Simulation summary

crystal & symmetry & theory & band-gap shift per unit pressure [meV/GPa] & calculated hydrostatic deformation potential of the gap (dE_g/dlnV) [eV] & calculated derivative of the smallest direct gap with respect to ln V [eV] & d ln M/d ln V & inverse volume compressibility [GPa] \\
\hline
La₆TiGe₂S₁₄ & P3 & r2SCAN & -8.0 & 0.51 & 0.49 & 0.07 & 63.6 \\